DFT results

| crystal | space group | system | method | remark | result |
|---|---|---|---|---|---|
| Hf2InN | R-3m | - | DFT (r2SCAN) | - | density of states within about 0.2 eV of the Fermi energy 0.351 states/eV per atom; mean Fermi velocity ⟨v<sub>F</sub>⟩ 5.025 10⁵ m/s; direction-averaged Drude plasma frequency 4.283 eV; basal-plane Drude plasma energy ħω_p 4.376 eV; c-axis Drude plasma frequency 4.091 eV; direction-averaged ρλ 16.68 10⁻¹⁶ Ω m² |
| Y<sub>2</sub>SnC | R-3m | - | PET-OMat-S (machine-learned potential) | - | formation enthalpy -0.60 eV per atom |
| VS2 | R-3m | +1.6% biaxial strain in the (0001) plane, other dimensions held | DFT-LDA | - | density of states within about 0.2 eV of the Fermi energy 0.803 states/eV per atom; mean Fermi velocity ⟨v<sub>F</sub>⟩ 2.727 10⁵ m/s; maximum spin magnetic moment on a single atom 0.000 μ_B |
| FrRbKNaOBr<sub>2</sub> | Imm2 | - | DFT (r2SCAN) | - | average volume per atom 32.7 Å³ per atom |
| Ga5AgS8 | F-43m | on the lattice of Sc5AgS8 | DFT-LDA | - | calculated band gap E<sub>g</sub> 0.00 eV |
| TaPd<sub>2</sub> | Cmcm | +1.6% biaxial strain in the (001) plane, other dimensions held | hybrid DFT (HSE06) | doubtful | calculated band gap E<sub>g</sub> 0.00 eV |
| B2 CuPd | Pm-3m | - | DFT (r2SCAN) | - | density of states within about 0.4 eV of the Fermi energy 1.065 states/eV per atom |
| In4Sb3Se | I-42m | - | DFT (r2SCAN) | - | lattice parameter a 6.569 Å; lattice parameter c 13.01 Å; calculated density 5.344 g/cm³; nearest-neighbor distance averaged over all atoms 2.811 Å; Sb–neighbour distance averaged over the 4 closest atoms 2.852 Å |
| CaMgTl<sub>2</sub>I<sub>6</sub> | Pm | - | LDA (VWN) | doubtful: it includes the strain energy of another functional's geometry | formation energy referenced to the P21/m phases of CaTlI<sub>3</sub> and MgTlI<sub>3</sub> 5.084 meV/atom |
| LuInGa<sub>2</sub>N<sub>4</sub> | I-4 | - | r2SCAN+D3(BJ)-ATM | without LO-TO splitting | highest-frequency Γ mode without LO–TO splitting 645 1/cm |
| Sc<sub>2</sub>ZrGaC | P4/mmm | - | WC | - | density of states within about 0.2 eV of the Fermi energy 0.394 states/eV per atom |
| ScHfAu<sub>4</sub> | P4/mmm | - | SOGGA | - | density of states within about 0.2 eV of the Fermi energy 0.264 states/eV per atom |
| AlAsSiS | P3m1 | - | PET-MAD-S 1.6+D3(BJ) (machine-learned potential) | without LO-TO splitting | highest-frequency Γ mode without LO–TO splitting 495 1/cm |
| VSiC<sub>2</sub> | R3m | - | DFT (r2SCAN) | - | average volume per atom 10.9 Å³ per atom |
| Hf<sub>2</sub>P<sub>2</sub>Se | P-3m1 | - | DFT (PBEsol) | - | average volume per atom 19.6 Å³ per atom |
| Yb<sub>2</sub>AgRu<sub>3</sub>Si<sub>4</sub> | C222 | - | DFT (PBEsol) | - | density of states within about 0.4 eV of the Fermi energy 2.557 states/eV per atom; G<sub>Hill</sub> 70.21 GPa; E<sub>VRH</sub> 180.2 GPa; maximum zone-centre vibrational frequency of the computational cell 436.7 1/cm; formation energy referenced to the I4/mmm phases of YbRu<sub>2</sub>Si<sub>2</sub> and YbAg<sub>2</sub>Si<sub>2</sub> 12.68 meV/atom; Poisson's ratio ν<sub>H</sub> in the Hill approximation 0.283 |